Simulation summary

| compound | space group | case | functional | remark | result |
|---|---|---|---|---|---|
| trigonal Al₃As₂Sb | P3m1, No. 156 | on the lattice of Ga3As2Sb | PET-MAD-S 1.6 (machine-learned potential) | without LO-TO splitting | highest zone-center phonon frequency 371 cm-1 |
| tetragonal ordered In₀.₅Ga₀.₂₅Al₀.₂₅Sb | P-4m2, No. 115 | - | r2SCAN | - | mean electron effective mass 0.03 m_e |
| cubic ordered Ga₀.₅Al₀.₅As | F-43m, No. 216 | - | revPBE | doubtful: it includes the strain energy of another functional's geometry | energy relative to the R3m order -0.037 meV/atom |
| tetragonal BCTa₄ | I422, No. 97 | - | PBEsol | - | volume 13.0 Å³/atom |
| rhombohedral lutetium aluminum oxide LuAl₃O₆ | R-3, No. 148 | - | PBE | - | formation energy -3.06 eV/atom |
| monoclinic PtS₆Se₂Sn₃ | Cm, No. 8 | - | PBE+D3(BJ) | - | volume 22.0 Å³/atom |
| monoclinic niobium tungsten vanadium oxide Nb₂WVO₈ | C2/m, No. 12 | +0.8% biaxial strain in the (100) plane | revPBE | not the ground state | density of states within about 0.4 eV of the Fermi level 0.548 states/eV per atom; spin polarisation near the Fermi level 11.89 %; largest spin moment on one atom 1.911 μB |
| cubic perovskite thallium cadmium chloride | - | - | PET-OMAD-S (machine-learned potential) | - | lowest optical phonon at the zone centre (negative if imaginary) -41.35 cm⁻¹ |